Simulation summary

GGA-PBEsol predicts that SnSi$_{2}$ in #1 (using the GeSi$_{2}$ cell parameters) has a density of states within about 0.4 eV of the Fermi energy of 0.094 states/eV per atom.
GGA-PBE gives MgZn3SnO6 in R3m (-0.5% uniaxial strain along [1-100]) a V/N of 12 Å3/atom.
RPBE gives CuVOSe in Pmm2 a density of states within about 0.2 eV of the Fermi energy of 0.549 states/eV per atom, a mean Fermi velocity ⟨v$_{F}$⟩ of 2.848 10⁵ m/s, a spin polarization ratio near the Fermi energy of 67.51 % and a maximum spin magnetic moment on a single atom of 1.711 μ_B.
PBE+U predicts that NiCrPO$_{5}$ in #15 has a maximum spin magnetic moment on a single atom of 2.900 μ_B.